Computed values

Compound; Symmetry; System; Functional; Log10 of O's tracer diffusion coefficient (or its upper limit) at 1200 K in the perfect crystal, in dynamics under a potential corrected by DFT [cm²/s]; Log10 of O's ionic conductivity (or its upper limit) at 1200 K in the perfect crystal, in dynamics under a potential corrected by DFT [S/cm]; Activation energy of O's diffusion in the perfect crystal, in dynamics under a potential corrected by DFT [eV]
Ba₄Bi₃ReO₁₂; #161; element: O, temperature: 1200, vacancies: 0; PET-MAD corrected by r²SCAN, by classical dynamics; -5.69; -0.33; 0.73